DFT (PBEsol) predicts that Mn at the Σ7 (111) twist grain boundary in fcc Cu (substituting for Cu, 0.86 solute atoms per nm²) (remark: the solute changed the boundary's structure) has a magnetic moment of the Mn solute of 3.51 μB.
DFT (PBEsol) predicts that Mn at the Σ9 (114)[1-10] symmetric tilt grain boundary in bcc Mo (substituting for Mo, 1.19 solute atoms per nm²) (remark: the functionals differ on the solute's moment) has a magnetic moment of the Mn solute of 0.00 μB.
DFT-LDA gives Mn substituting for Al at the Σ3 (111)[1-10] symmetric tilt grain boundary in CsCl-type RuAl (1.62 solute atoms per nm²) (remark: the solute's site lies off the boundary plane) a magnetic moment of the Mn solute of 2.58 μB.
DFT (PBEsol) predicts that Mn substituting for Ni at the Σ3 (112)[1-10] symmetric tilt grain boundary in CsCl-type NiAl (4.98 solute atoms per nm²) has a magnetic moment of the Mn solute of 2.15 μB.